DFT results

C in fcc Au at the Σ = 11 symmetric tilt boundary, GB plane (113), rotation axis [1-10], 1 solute atom per 0.71 nm²
functional: RPBE
remark: only its sign in r2SCAN was checked against measurements
Rice-Wang ΔW<sub>sep</sub> per solute, most favorable free-surface site on either side of the fracture (< 0 embrittling): -0.64 eV

Mn on the Al site at the coincidence interface between RuAl(110) and N-terminated TiN(111), one impurity atom per 1.64 nm², near-coincidence match of 13:21 surface cells, in-plane rotation 11.3°, misfit accommodated by straining TiN 1.7% and -1.2%
functional: DFT-PBEsol
remark: the same calculation in r2SCAN missed its lab check; an idealized interface, with no sites tried inside the TiN
change in Griffith work of interfacial separation per solute atom (Rice-Wang, negative if embrittling), solute on the TiN fracture surface: 1.03 eV